Calculated properties

formula, space group, system, theory, remark, result
C7H5P, Pc, "+1% uniaxial strain along [010], other dimensions held", r2SCAN+D3(BJ), doubtful, hole conductivity effective mass (directional harmonic mean) 2.540 m0
CFN, Imm2, -, rVV10, doubtful, hole conductivity effective mass (directional harmonic mean) 3.729 m0
Al2TaNbO8, Cm, -2% biaxial strain in the (100) plane, DFT (PBEsol), doubtful, hole conductivity effective mass (directional harmonic mean) 3.017 m0
lead zirconium tin oxide Pb₂ZrSnO₆, Pmm2, -1% biaxial strain in the (001) plane, DFT (PBEsol), -, hole conductivity effective mass (directional harmonic mean) 0.923 m0; E(ε) − E(0) 2.439 meV atom⁻¹; mean biaxial stress (tension positive) -2.803 GPa
Pb₄Se₂SnTe₃, Imm2, +4.5% biaxial strain in the (010) plane, DFT (PBEsol), -, hole conductivity effective mass (directional harmonic mean) 0.157 m0; E(ε) − E(0) 37.47 meV atom⁻¹; mean biaxial stress (tension positive) 3.379 GPa
monoclinic zirconium oxide, -, "-4.5% uniaxial strain along [001], other dimensions held", DFT (r2SCAN), doubtful, hole conductivity effective mass (directional harmonic mean) 1.757 m0
ordered In₀.₆₂₅Ga₀.₃₇₅Se, P3m1, -, DFT-LDA, doubtful: the gap is so narrow that the bands may be inverted, hole conductivity effective mass (directional harmonic mean) 0.281 m0
disodium peroxide, Cmce, -, DFT (PBEsol), -, hole conductivity effective mass (directional harmonic mean) 2.859 m0; arithmetic mean of the Voigt and Reuss shear moduli 25.83 GPa; Young's modulus (Voigt–Reuss–Hill average) 65.79 GPa; ν (Hill average) 0.274; polycrystalline longitudinal sound velocity 5.757 km s⁻¹
hafnium zirconium platinum selenide HfZr₂PtSe₈, P1, -, rev-vdW-DF2, doubtful: the gap is so narrow that the bands may be inverted, hole conductivity effective mass (directional harmonic mean) 0.299 m0
Ag₂HgS₂Te₂Zr, C2, -, DFT (r2SCAN), -, hole conductivity effective mass (directional harmonic mean) 0.793 m0
AlB₂P₂Sb, P3m1, -, WC, -, hole conductivity effective mass (directional harmonic mean) 0.284 m0
lead zinc oxide PbZn₇O₈, P3m1, -, DFT (r2SCAN), -, hole conductivity effective mass (directional harmonic mean) 2.612 m0